DFT results

HgZn4S3Se2 (space group Imm2), (100) surface, 3.9 Å film by DFT (LDA) => valence band maximum below the vacuum level 5.7 eV
NiCN2 (space group Cmcm), neutral vacancy on the Ni sublattice (V_Ni), 32-atom cell, chemical potentials of the pure elements by BEEF-vdW (remark: doubtful: it includes the strain energy of another functional's geometry) => formation energy E_f 1.1 eV
GdFeO3-type LaTiO3, substitutional Bi on the Ti site (Bi_Ti), 1 out of 8 by DFT (r2SCAN) => lattice parameter a 5.714 Å, unit cell dimension b 7.992 Å, cell length c 5.631 Å, average distance from the impurity site to the 6 nearest atoms 2.274 Å, lattice volume change on a per-atom basis 4.655 %
Bi2SSe2, two-dimensional (2D) nanosheet by DFT (LDA) => calculated largest energy gap near the Fermi level 0.844 eV, calculated E_LUMO − E_HOMO 0.844 eV
VFe2Pt6 (space group Fmmm) by DFT (r2SCAN) (remark: doubtful) => formation energy -0.4 eV/atom
NaCuF3 (space group Pnma), (100) surface, 11.1 Å film by DFT (r2SCAN) => electron affinity χ 5.7 eV
TiV3 (space group Fm-3m), neutral V-on-Ti antisite, 32-atom cell by hybrid DFT (HSE06) => DOS within ~0.4 eV of E_F 1.289 states/eV per atom
SrPdAuSi2 (space group I-4m2), (100) surface, film 8.7 angstroms in thickness by DFT (PBEsol) => DOS within ~0.2 eV of E_F 0.581 states/eV per atom
TaW4S9Te (space group R3m), neutral vacancy on the W sublattice (V_W) (site 2 of 4), 45-atom supercell by r2SCAN+rVV10 => DOS within ~0.4 eV of E_F 0.225 states/eV per atom
Ta2WTiC4, (100) film, about 9 Å thick, with Zr for the outermost Ti by MS-B86bl => DOS within ~0.2 eV of E_F 0.405 states/eV per atom
TaMo2Si6 (space group C222), neutral vacancy on the Mo sublattice (V_Mo), 36-atom supercell by DFT (r2SCAN) => DOS within ~0.4 eV of E_F 0.291 states/eV per atom
Sm3YRh4 (space group Im-3m) by DFT (r2SCAN) => average volume per atom 21 Å3/atom
Au2CuAg3In8 (space group P1) by DFT (r2SCAN) => D_calc 9.227 g/cm3, average distance from each atom to its closest neighbor 2.792 Å, lattice parameter a 6.882 Å, unit cell dimension b 7.111 Å, cell length c 7.160 Å, average distance from Ag to its 10 nearest neighbors 2.902 Å
GaAlPSb (space group Pm), N substituting for P (site 1 of 2), 1 in 8 by DFT (r2SCAN) => lattice parameter a 5.693 Å, unit cell dimension b 4.050 Å, cell length c 8.160 Å, average distance from the impurity site to the 4 nearest atoms 2.035 Å, lattice volume change on a per-atom basis -3.663 %
Nb2CSe2 (space group P-3m1), two-dimensional (2D) nanosheet, 1-layer by HSEsol (remark: doubtful) => work function Φ 5.3 eV
CaMgCu (space group P31m), substitutional Fe on the Cu site (Fe_Cu) (next to 3 Ca and 6 Mg), 1 out of 18 by DFT (r2SCAN) => substitution energy E_sub 1.3 eV
TaZn8 (space group I4/mmm) by hybrid DFT (HSE06) => DOS within ~0.2 eV of E_F 0.336 states/eV per atom
ScHfN2 (space group P4/mmm) by DFT (LDA) => DOS within ~0.2 eV of E_F 0.211 states/eV per atom, average v_F 9.192 10⁵ m/s
Na2Li2SrP2 (space group R-3m) by HSE12s => average electron effective mass 0.40 m_e
HfNi2Si2 (space group I4/mmm), substitutional Mn on the Si site (Mn_Si), 1 out of 10 by r2SCAN+rVV10 (remark: doubtful: it includes the strain energy of another functional's geometry) => substitution energy E_sub 2.3 eV
Rh2Ni3 (space group R-3m) by PBEsol+DMFT => maximum PM-phase persistent d-shell moment 0.310 μ_B, highest instantaneous on-site magnetic moment of the d electrons 1.288 μ_B, quasiparticle mass enhancement 1.792
Y2Se3 (space group C2/m) by DFT (r2SCAN) => lattice parameter a 7.103 Å, unit cell dimension b 12.29 Å, cell length c 7.036 Å
Cs2IrClBr5 (space group I4mm), (100) surface, film 11.0 angstroms in thickness by r2SCAN+D3(BJ)-ATM (remark: doubtful: it includes the strain energy of another functional's geometry) => surface energy per unit area 0.2 J/m2
In6TeS3Se2 (space group P3m1) by r2SCAN+D3(BJ) => lattice parameter a 4.000 Å, cell length c 25.04 Å